Calculated properties

At the r2SCAN meta-GGA level, Zr_i migration in hexagonal carborundum [P6_3mc] (4H, neutral, unpaired electrons: 2) (remark: If the spin changes on the way, to 0 unpaired electrons, the barrier in r2SCAN could be as low as 1.45 eV; If the spin changes on the way, to 0 unpaired electrons, the barrier in HSE06 could be as low as 1.50 eV) shows an E_mig within the (0 0 1) plane of 1.93 eV. At the r2SCAN meta-GGA level, a neutral vacancy on the oxygen sublattice (V_O) in trigonal thulium oxysulfide [P-3m1] (μ_O at the O-rich limit) shows an unrelaxed defect formation energy of 7.08 eV and a change in total magnetic moment excluding 4f moments of 0.0 Bohr magnetons. According to HSE06 hybrid DFT, a strontium antisite on the titanium site (Sr_Ti) in tetragonal strontium titanium trioxide [P4mm] (remark: further charges may be stable; By its imaginary polar vibration the perfect crystal would distort at 0 K, and these numbers are for the undistorted form) has an ε(-1/-2) − Ev of 0.57 eV and an Ec − ε(-1/-2) of 2.79 eV. At the r2SCAN meta-GGA level, the hexagonal HoV6Sn6(0001) surface [P6/mmm] (top layer 2 Sn, then Sn) shows a workfunction of 4.67 eV. At the r²SCAN with HSE06 band edges level, nitrogen incorporated on the oxygen sublattice (N_O) in α-magnesium pyrovanadate [P2_1/c] (Wyck. 4e, frac. coords [0.17, 0.13, 0.96]) (remark: further charges may be stable) shows an ε(+3/+2) − Ev of 0.29 eV, an Ec − ε(+3/+2) of 4.50 eV, an ε(0/-1) − Ev of 2.54 eV and an Ec − ε(0/-1) of 2.25 eV. At the HSE06 hybrid DFT level, C on O's site next to Nb on Zr's site in monoclinic ZrO2 [P21/c] (remark: C_O–Nb_Zr(+7) may not be converged; the host may rearrange around C_O–Nb_Zr(+5); C_O–Nb_Zr(+5) may not be converged) shows an ε(+7/+5) − Ev of 2.27 eV and an Ec − ε(+7/+5) of 2.94 eV. According to r²SCAN+rVV10 with HSE06 band edges, a vacancy on the nitrogen sublattice (V_N) in hexagonal Ba3Sr3Sb2N2 [P6_3/mmc] (remark: further charges may be stable) has an ε(+3/+2) − Ev of 0.04 eV, an Ec − ε(+3/+2) of 1.31 eV, an ε(+2/+1) − Ev of 1.08 eV and an Ec − ε(+2/+1) of 0.26 eV. At the r²SCAN+rVV10 level, Ge and Se on each other's sites in cristobalite-like GeSe2 [I-42d] (charge: 0) shows a swap energy ΔE_swap for two nearby atoms of 3.10 eV.